First-principles data

When Pd4Pb (No. 166) is calculated with r²SCAN, the net magnetic moment μ is 0.00 μB per atom. We ran r²SCAN+rVV10 on Ti14V8SiCH3Se42 (No. 146) (remark: the magnetic order is undecided) and found that its net magnetic moment μ is 0.12 μB per atom.